Compound, Space group, Case, Method, Mean atomic volume [Å3/atom]
In3GaAs2Sb2, "Pmm2, no. 25", -1.5% (001) biaxial strain, PET-OMat-S (machine-learned potential), 31.0